PdIn (Pm-3m), at 9 GPa by r²SCAN => density of states within about 0.2 eV of the Fermi level 0.291 states/eV per atom, mean Fermi velocity 11.62 10⁵ m/s
rutile-type cobalt(II) fluoride, (001)-plane biaxial strain: +1.6%, cell clamped out of plane by HSE03 => net moment 1.00 μB/atom
MgCl2, sheet by r²SCAN => energy of formation -2.16 eV/atom
CdZnO2 (P4/mmm, #123) by WC (remark: doubtful) => density of states within about 0.2 eV of the Fermi level 0.051 states/eV per atom